Cu$_3$Ge [Pm-3m] was studied in r2SCAN, where its V/N equals 12 Å^3/atom.

Within r2SCAN, a neutral Pb-on-Sn antisite in PbSn2Te3 [Immm] (30-atom cell) (remark: doubtful: the cells may differ in a second way, such as a distortion that only some of them made, so their differences needn't come from the stated change) is found to have a largest host-atom relaxation distance of 0.140 Å.

The (100) surface of Ga4GeSb2Te [I-42m] (12.1 Å film) was studied in PBEsol, where its surface formation energy equals 0.8 J m-2.

Within r2SCAN+D3(BJ), P replacing N (next to 4 Ge) in HfGe$_5$N$_8$ [R-3m] (1 in 16) is found to have a substitution energy of 2.2 eV.

Within r2SCAN+D4, a neutral Hg self-interstitial in MgHg$_3$Se$_2$Te$_2$ [Cmm2] (32-atom cell, from the pure elements) (remark: doubtful) is found to have a formation energy of 1.4 eV.

Within HSE06, SrIrCoB$_2$ (100) [I-4m2] (5.6 Å film) is found to have a computed E$_{gap}$ of 0.0 eV.

Within PBEsol, TiCuGeSi (100) [P4/nmm] (5.4 Å film) is found to have an electron work function of 4.5 eV.

Within r2SCAN+SOC, the (110) surface of RhPtPd2Ga2 [Pmc21] (3.6 Å film) is found to have an electron work function of 4.8 eV.

LaCrAs$_2$ [R-3m] was studied in r2SCAN, where its V/N equals 22 Å^3/atom.

Within r2SCAN, Fe replacing Ga in V$_8$Ga$_2$C$_3$N$_3$ [P-3m1] (25% Fe) (remark: doubtful) is found to have a lattice parameter a of 2.924 Å, a lattice constant c of 22.30 Å, a doped-site bond distance d$_{avg}$, averaged over the 12 nearest neighbours of 2.794 Å and a volume change per atom of 0.552 %.

A neutral N vacancy in a sheet of PdN$_2$O$_6$ (36-atom cell) was studied in SCAN (remark: doubtful), where its electron affinity χ equals 5.9 eV.

Within r2SCAN+D3(BJ), Ag replacing Cd (site 1 of 3) in Cd$_3$Zn$_2$S$_4$Te [C2] (1 in 9) (remark: doubtful) is found to have a M$_{tot}$ per cell of 0.500 μ_B and a maximum spin magnetic moment on a single atom of 0.104 μ_B.